First-principles data

C₁₂H₁₆N₂O₁₂ in P1̄ / r2SCAN+rVV10 / n(C 2p) per atom summed over filled states 2.3 / normalized first moment of the occupied C 2p projected density of states about the VBM -5.43 eV / n(H 1s) per atom summed over filled states 0.5 / normalized first moment of the occupied H 1s projected density of states about the VBM -6.10 eV / n(O 2p) per atom summed over filled states 4.7 / normalized first moment of the occupied O 2p projected density of states about the VBM -3.60 eV
TlYMo2O8 in P-3m1 / r²SCAN / modulus of the molybdenum nuclear quadrupole coupling e²Qq/h 0.516 MHz / highest NQR transition frequency for Mo 0.155 MHz